Computed values

crystal; symmetry; method; result
monoclinic CaLa2Ni4Al2; C2/m; r²SCAN; "elastic stiffness C11 100 GPa; elastic stiffness C12 56.3 GPa; elastic stiffness C13 58.0 GPa; elastic stiffness C22 132 GPa; elastic stiffness C23 59.3 GPa; elastic stiffness C33 119 GPa"
tetragonal LiCd2AlTe4; I-4; r2SCAN+rVV10; "elastic stiffness C11 49.3 GPa; elastic stiffness C12 32.2 GPa; elastic stiffness C13 30.6 GPa; elastic stiffness C33 48.9 GPa; elastic stiffness C44 18.4 GPa; elastic stiffness C66 21.5 GPa"
monoclinic Pd5As; C2/m; r²SCAN; elastic stiffness C46 11.9 GPa
tetragonal MgAs4; P4_12_12; r²SCAN; "elastic stiffness C11 78.9 GPa; elastic stiffness C12 36.4 GPa; elastic stiffness C13 29.0 GPa; elastic stiffness C33 96.2 GPa; elastic stiffness C44 31.6 GPa; elastic stiffness C66 39.8 GPa"